DFT results

Q: What does HSE06@PBE give for a two-dimensional (2D) nanosheet of S1 Se1 Sn1?
A: The computed min. direct gap is 1.551 eV.

Q: What does PBE+D3(BJ) give for Mo1 S2 Se2 W1 (space group P-6m2) (uniaxial [1-100] strain of -0.5%)?
A: The a is 3.201 Å, the c lattice constant is 12.41 Å, the ρ is 7.545 g/cc, the ⟨dNN⟩ is 2.465 Å, the min. Mo–1NN distance is 2.410 Å and the longest Mo–X distance (X = first-shell neighbor) is 2.414 Å.

Q: What does DFT (PBE) give for Ge2 Lu2 O5 (space group P-3m1) (under 4 GPa)?
A: The effective mass of electrons is 0.36 mₑ.

Task: estimate the PBE+D3(BJ) result for ordered AlAs0.4Sb0.6 (space group I-4m2) (+0.5% biaxial strain parallel to (001)).
Answer: cell volume per atom 26.7 A^3/atom

Q: What does DFT (PBE) give for CuCo2Ge2 (space group Pmma) (+1.6% biaxial strain in the (100) plane)?
A: The a is 4.960 Å, the unit-cell edge length b is 3.937 Å, the c lattice constant is 6.784 Å, the ρ is 8.188 g/cc, the ⟨dNN⟩ is 2.434 Å and the min. Ge–1NN distance is 2.405 Å.

Q: What does DFT (PBE) give for Br2 Cs1 Tl1 (space group P-3m1)?
A: The Debye temperature (elastic) is 101.3 K.

Task: estimate the PBEsol+D3(BJ) result for a two-dimensional (2D) nanosheet of In1 Te1 (at the lattice parameters of InSe).
Answer: valence band maximum below the vacuum level 4.66 eV

Task: estimate the PBE+D4 result for ordered Cs0.5Na0.5F (space group R-3m).
Answer: cell volume per atom 20.2 A^3/atom

Task: estimate the PBE+D3(BJ) result for Mo1 S4 V1 (space group P-6m2).
Answer: average DOS within approximately ±0.2 eV of the Fermi level 0.317 states/eV per atom, DOS spin polarization near EF -35.63 % and highest spin magnetic moment among all atomic sites 0.677 Bohr magnetons

Task: estimate the DFT (PBEsol) result for Fe1 Mn1 (space group P4/mmm) (-1.5% biaxial strain parallel to (100)) (remark: doubtful).
Answer: lowest Γ-point phonon frequency excluding acoustic modes (imaginary reported as negative) 168.2 cm^-1

Q: What does DFT (PBEsol) give for Cd1 Hg1 Se1 Te1 (space group R3m) (uniaxial [0001] strain of -0.5%)?
A: The a is 4.479 Å, the c lattice constant is 21.73 Å, the ρ is 6.856 g/cc, the ⟨dNN⟩ is 2.684 Å, the min. Se–1NN distance is 2.627 Å and the longest Se–X distance (X = first-shell neighbor) is 2.706 Å.

Task: estimate the DFT-LDA result for Au1 Mn2 Ni1 Sb2 (space group R3m) (under 4 GPa).
Answer: average DOS within approximately ±0.2 eV of the Fermi level 0.357 states/eV per atom, DOS spin polarization near EF 0.64 % and highest spin magnetic moment among all atomic sites 3.964 Bohr magnetons

Q: What does DFT (PBE) give for Al1 In3 N6 Sc2 (space group P1) (under 7.5 GPa)?
A: The longest In–X distance (X = first-shell neighbor) is 2.183 Å and the relative volume variation is -4.836 %.

Task: estimate the HSE06@PBE result for Li2IrO3 (space group C2/m) (remark: doubtful: the step to a band edge, which was taken from another method's bands, may not hold here).
Answer: computed E_gap 1.69 eV

Task: estimate the DFT-LDA result for rock-salt NaF (+1.5% equibiaxial strain in (111), other strain components zero).
Answer: energy relative to the unstrained structure 1.987 meV/atom and mean in-plane normal stress in the tension-positive convention 1.817 GPa

Task: estimate the vdW-DF-C09 result for As1 Cd1 Cl1 Si1 (space group P3m1) (under 2 GPa).
Answer: cell volume per atom 24.1 A^3/atom

As measured, unstrained Na1 Sb1 (P21/c) has a band gap of 0.82 eV.
Task: estimate the RPBE result for Na1 Sb1 (space group P2_1/c) (-2.4% biaxial strain parallel to (100)).
Answer: computed min. direct gap 0.581 eV

Q: What does PBE+D4 give for O1 P2 Si2 (space group Cmc2_1) (-1% biaxial strain parallel to (001))?
A: The hole conductivity effective mass (directional harmonic mean) is 0.569 mₑ, the energy relative to the unstrained structure is 1.656 meV/atom and the mean in-plane normal stress in the tension-positive convention is -1.393 GPa.

Task: estimate the r2SCAN meta-GGA result for KO3Cl (space group Pnma) (remark: doubtful).
Answer: hole conductivity effective mass (directional harmonic mean) 8.832 mₑ

Task: estimate the DFT (PBE) result for filled skutterudite KFe4Sb12.
Answer: highest spin magnetic moment among all atomic sites 0.830 Bohr magnetons

Task: estimate the DFT (PBEsol) result for ordered Sn0.5Si0.5O2 (space group Cmmm) (-4.5% biaxial strain parallel to (100)).
Answer: lowest Γ-point phonon frequency excluding acoustic modes (imaginary reported as negative) 95.28 cm^-1

Task: estimate the SevenNet-0 (machine-learned potential) result for Ba3 O9 Sn1 Ti2 (space group Cmmm) (uniaxial [100] strain of +2.4%).
Answer: cell volume per atom 13.8 A^3/atom

Q: What does HSE06@PBE give for Ge1 N4 Si2 (space group Pm) (+1.6% axial strain along [001] at fixed cross-section)?
A: The computed E_gap is 5.07 eV.

Task: estimate the DFT (PBE) result for F2 Hf1 Mo1 O4 (space group Pmmm).
Answer: cell volume per atom 15.8 A^3/atom